Computed values

1. FePd3Cu (Cmcm): r2SCAN density of electronic states g(E) within roughly 0.2 eV on either side of the Fermi level 0.453 states/eV per atom, spin polarisation near the Fermi level -41.76 %, maximum spin magnetic moment on a single atom 3.516 μB
2. AuAlOSe (P4/nmm): rev-vdW-DF2 density of electronic states g(E) within roughly 0.2 eV on either side of the Fermi level 0.228 states/eV per atom
3. AsTe₂ (R3̄m): LDA density of electronic states g(E) within roughly 0.2 eV on either side of the Fermi level 0.765 states/eV per atom
4. Mg2AlSi2 (Immm), +1.6% uniaxial strain along [010]: N12-SX density of electronic states g(E) within roughly 0.2 eV on either side of the Fermi level 0.277 states/eV per atom
5. Hf₃ZrC₂Te₂ (P3m1): LDA (VWN) density of electronic states g(E) within roughly 0.2 eV on either side of the Fermi level 0.234 states/eV per atom
6. B2 MnPd (Pm-3m): r2SCAN (remark: not the ground state) density of electronic states g(E) within roughly 0.2 eV on either side of the Fermi level 0.509 states/eV per atom, spin polarisation near the Fermi level -46.02 %, maximum spin magnetic moment on a single atom 4.145 μB; vs observed: MnPd (P4/mmm): ordered moment 4.4 μB (for Mn, neutron diffraction)
7. Ti₂WCr₂Mo (C2/m), constrained to the Zr₂WCr₂Mo lattice: r2SCAN density of electronic states g(E) within roughly 0.2 eV on either side of the Fermi level 0.551 states/eV per atom
8. NbW₇ (P4/mmm), at 4 GPa: r2SCAN+SOC density of electronic states g(E) within roughly 0.2 eV on either side of the Fermi level 0.340 states/eV per atom
9. MgScPt₄Ge₂ (Amm2): HSE06 density of electronic states g(E) within roughly 0.2 eV on either side of the Fermi level 0.238 states/eV per atom
10. Si₅C₃ (P4̄m2): PBEsol (remark: doubtful) density of electronic states g(E) within roughly 0.2 eV on either side of the Fermi level 0.294 states/eV per atom
11. AuCuSb₂O₂Se₂ (P4̄m2): revTPSS density of electronic states g(E) within roughly 0.2 eV on either side of the Fermi level 0.060 states/eV per atom
12. WPd₃Cu₂ (P4/mmm), +2% (001) biaxial strain: HSE03 density of electronic states g(E) within roughly 0.2 eV on either side of the Fermi level 0.418 states/eV per atom
13. VIr4Ge3 (I4/mmm): SCAN density of electronic states g(E) within roughly 0.2 eV on either side of the Fermi level 0.378 states/eV per atom, spin polarisation near the Fermi level 35.32 %, maximum spin magnetic moment on a single atom 1.713 μB
14. In₂B₂NAs₃ (Amm2): AM05 (remark: doubtful) density of electronic states g(E) within roughly 0.2 eV on either side of the Fermi level 0.389 states/eV per atom
15. HfV₅Cr₂ (I4/mmm): r2SCAN+rVV10 density of electronic states g(E) within roughly 0.2 eV on either side of the Fermi level 1.532 states/eV per atom
16. AuAg₄ (I4/mmm): vdW-DF3-opt2 density of electronic states g(E) within roughly 0.2 eV on either side of the Fermi level 0.243 states/eV per atom
17. La₂Au₂Cu (C2/m): PBEsol density of electronic states g(E) within roughly 0.2 eV on either side of the Fermi level 0.747 states/eV per atom
18. Mn₃Fe₃PtNi (P4mm): r2SCAN density of electronic states g(E) within roughly 0.2 eV on either side of the Fermi level 0.586 states/eV per atom, spin polarisation near the Fermi level -47.82 %, maximum spin magnetic moment on a single atom 3.769 μB
19. Sn3Ge5 (P-43m): LDA density of electronic states g(E) within roughly 0.2 eV on either side of the Fermi level 0.048 states/eV per atom
20. B19 NbPt, +3.6% shear deformation between [010] and [001]: OFR2 density of electronic states g(E) within roughly 0.2 eV on either side of the Fermi level 0.864 states/eV per atom, Fermi velocity averaged over the Fermi surface 4.022 10⁵ m/s, E_strained − E_unstrained 4.819 meV atom⁻¹, tangential stress 2.684 GPa
21. LaNi₂Ge (Cmcm): HSEsol density of electronic states g(E) within roughly 0.2 eV on either side of the Fermi level 0.545 states/eV per atom
22. manganese silicon nitride (P6₃/mmc), constrained to the MnCN₂ lattice: LDA density of electronic states g(E) within roughly 0.2 eV on either side of the Fermi level 0.369 states/eV per atom, maximum spin magnetic moment on a single atom 2.701 μB
23. YCo₂Ge₂ (I4/mmm): PBEsol density of electronic states g(E) within roughly 0.2 eV on either side of the Fermi level 0.623 states/eV per atom
24. WHf2Si2C5 (R3m): r2SCAN density of electronic states g(E) within roughly 0.2 eV on either side of the Fermi level 0.215 states/eV per atom